DFT results

| Formula | Space group | System | Theory | Remark | Density of states within about 0.4 eV of the Fermi level [states/eV per atom] |
|---|---|---|---|---|---|
| La4P3F | Cmmm | Se substituting for P (site 2 of 2), 1 in 12 | GAM | doubtful: the cells may differ in a second way, such as a distortion that only some of them made, so their differences needn't come from the stated change | 0.948 |
| Ti2NbBa3O9 | P-3m1, #164 | neutral vacant oxygen site (VO) (next to 1 Nb and 1 Ti), 30-atom supercell | DFT (r2SCAN) | - | 0.297 |